DFT results

Formula & Symmetry & Case & Method & Electron effective mass [electron masses] \\
\hline
rhombohedral Sc$_2$Al$_3$BN$_6$ & R3 & - & SOGGA & 2.03 \\
orthorhombic Cs$_2$Te$_3$ & Cmc2$_1$ & - & DFT-r2SCAN & 0.43 \\
cubic VCoSi & F$\bar{4}$3m & - & DFT (LDA) & 0.31 \\
tetragonal Sr$_2$Ca$_2$SbBiSe & I4mm & - & DFT-r2SCAN & 0.29 \\
rhombohedral Ag$_4$CuBr$_5$ & R3m & - & DFT-PBEsol & 0.14 \\
monoclinic C$_5$H$_{13}$O$_3$P & P2$_1$/c & at 1 GPa & HSE06+D3 & 0.67 \\
monoclinic C$_5$H$_{10}$N$_2$Te$_2$ & C2/c & at 6 GPa & r²SCAN+rVV10 & 1.00 \\
trigonal CaPbSeO$_6$ & P312 & - & TASK & 0.55 \\